Computed values

DFT-LDA predicts that monoclinic Ge7Si4C (Cm) has a density of states within about 0.4 eV of the Fermi level of 0.077 states/eV per atom.
r2SCAN meta-GGA predicts that a tetragonal PtAuAgZn(110) slab (P4mm) (6.1 Å film) has a density of states within about 0.2 eV of the Fermi level of 0.399 states/eV per atom.
GGA-PBEsol gives orthorhombic ordered Ta0.5Nb1.5C (Pmn2_1) a volume of 13.7 Å³ per atom.
GGA-PBEsol gives Co5Pd (P4/mmm) a formation energy of 0.06 eV per atom.